Formula, Case, Functional, Remark, Result
amorphous phase of In-Ga-Zn-O with 1:2:1 cation stoichiometry, "O atom (neighbours Ga at 1.85 Å (which has 4 O), Ga at 1.87 Å (4 O), Zn at 1.94 Å (3 O); 2.62 Å from the defect) at an O vacancy (charge 0; the missing O was bonded to 2 In, 1 Ga and 1 Zn; nearest metals Zn at 1.7 Å, In at 2.1 Å, In at 2.1 Å, Ga at 2.5 Å and In at 3.3 Å), broadened by 1 eV, energy scale aligned to the experimental peak of ZnO", r2SCAN with a full core hole, such values missed their lab check; a learned potential made the glass, rising-edge energy at 0.25 Mb in the O K-edge absorption spectrum 532.43 eV; center of gravity of the O K-edge absorption from 528 to 548 eV 538.78 eV; position of the 1st of 4 absorption peaks at the O K edge 534.7 eV; hν at the 2nd of 4 O K-edge absorption maxima 537.3 eV; hν at O K-edge XAS peak 3 of 4 543.6 eV; O K-edge NEXAFS peak position (4th of 4) 546.3 eV
amorphous phase of In-Ga-Zn-O with 4:1:1 cation stoichiometry, "O atom (neighbours In at 2.06 Å (which has 5 O), In at 2.10 Å (6 O), In at 2.15 Å (6 O), In at 2.23 Å (5 O)), quenched, defect-free, sample ID 6, 1 eV broadening applied, energy calibrant: measured ZnO peak", r2SCAN with half a core hole, such values missed their lab check; a learned potential made the glass, rising-edge energy at 0.25 Mb in the O K-edge absorption spectrum 531.99 eV; center of gravity of the O K-edge absorption from 528 to 548 eV 538.67 eV; position of the 1st of 3 absorption peaks at the O K edge 534.5 eV; hν at the 2nd of 3 O K-edge absorption maxima 539.5 eV; hν at O K-edge XAS peak 3 of 3 546.2 eV